Simulation summary

Crystal, System, Theory, Remark, Segregation energy relative to a substitutional site in bulk TiSi2 (negative = favorable segregation) [eV]
Mg substitution for Ti at the (113) TB of C54 TiSi2, "on the Ti site 3.5 Å from the boundary plane, 1 solute atom per 0.72 nm², a < b < c setting", r2SCAN, not checked against measurements, -0.24
Mo substituting for Si at the coherent interface of C54 TiSi2(001) with O-terminated α-quartz SiO2(0001), "substituting for Si 1.3 Å from the interface plane, one solute atom per 0.59 nm², matched at 1:1 surface cells, rotated by 0.1°, SiO2 strained by -2.9% and -3.4%, with a the shortest axis and c the longest", r2SCAN, "not checked against measurements; an idealized interface, with no sites tried inside the SiO2; may not be fully relaxed", -1.41
S replacing Si at the N-terminated TiN(111)/C54 TiSi2(001) coincidence interface, "substituting on the most open Si site, one solute atom per 1.38 nm², matched at 7:19 surface cells, rotated by 4.2°, TiN strained by -3.1% and -3.6%, with a the shortest axis and c the longest", r2SCAN, "not checked against measurements; an idealized interface, with no sites tried inside the TiN; the solute relaxes over 1 Å off that site", 0.06
Ru substituting for Ti at the coincidence interface of C54 TiSi2(001) with bcc Ta(110), "substituting on the most open Ti site, one solute atom per 1.18 nm², matched at 6:15 surface cells, rotated by 10.7°, Ta strained by 1.6% and 0.2%, with a the shortest axis and c the longest", r2SCAN, "not checked against measurements; an idealized interface, with no sites tried inside the Ta", -0.51